First-principles data

AlGa5P2As4 (P1) was studied in HSE06@PBE, where its calculated band gap equals 1.85 eV. gallium(III) phosphide(110) (5.8 Å thick film) was studied in DFT-PBE, where its calculated band gap equals 0.51 eV. In experiments on bulk GaP (F-43m), the band gap is 2.26 eV (approximate). A 2D form of InSbTe₃ was studied in PBE0@PBE, where its calculated band gap equals 1.13 eV. The (11-20) surface of Tl2ClBr (R-3m) (9.1 Å film) was studied in DFT-HSE06, where its calculated band gap equals 3.73 eV.